Computed values

We ran HSE06 ΔSCF on r2SCAN geometries on the Ga$_{\mathrm{Si}}$–F$_{\mathrm{i}}$ pair in 4H-carborundum (4H polytype, charge 0, on the Si site with 4 C at 1.89 to 1.90 Å, atom: C with 1 F at 1.47 Å and 3 Si at 1.87 to 1.88 Å, 1.5 Å from the defect) (remark: such values missed their lab check) and found that its C 1s XPS chemical shift vs. the equivalent site in the defect-free crystal is 2.13 eV and its C 1s binding energy minus its site-averaged value in the defect-free lattice is 2.10 eV.
We ran HSE06 ΔSCF on r2SCAN+rVV10 geometries on a C atom (bonded to 3 H and N; one of 8 alike) of intact adsorbed Hf(NMe2)4 on β-Si$_{3}$N$_{4}$(10$\bar{1}$0) (4.5 NH$_{2}$/nm², 4.5 NH/nm²) (coverage 0.76 × 10¹⁴ cm⁻²) (remark: not checked against measurements) and found that its C 1s core-level shift (CLS) vs. C bonded to 3 H and N in gas-phase TDMAH, averaged over 8 such atoms is -1.96 eV.
We ran r2SCAN ΔSCF on r2SCAN+rVV10 geometries on a C atom (bonded to H and 2 C, and to Ir of the surface; one of 4 alike) of intact adsorbed aniline on Ir(111), with a quarter layer of O in fcc hollows (2×2) (coverage 0.98 per nm²) (remark: not checked against measurements; a bond of the surface opens) and found that its core-level C 1s binding-energy shift (relative to C bonded to H and 2 C in gaseous aniline, a mean over 4 such atoms, after adding the adsorbate-free surface's work function) is 0.15 eV, its initial-state part of the C 1s shift (relative to C bonded to H and 2 C in gaseous aniline, a mean over 4 such atoms, after adding the adsorbate-free surface's work function) is 2.76 eV and its final-state (screening) part of the C 1s shift (relative to C bonded to H and 2 C in gaseous aniline, a mean over 4 such atoms, after adding the adsorbate-free surface's work function) is -2.61 eV.
When a C atom (bonded to 3 H and Al; one of 2 alike) of intact adsorbed AlMe2(OiPr) on NH$_{2}$/H-terminated Si(100)-(2×1) (one of each per dimer, all NH$_{2}$ on the same side of the dimer row) (coverage 0.85 × 10¹⁴ cm⁻²) is calculated with PBEsol ΔSCF on r2SCAN+rVV10 geometries (remark: not checked against measurements), the C 1s XPS chemical shift vs. gas-phase DMAI (its C bonded to 3 H and Al) is -2.25 eV.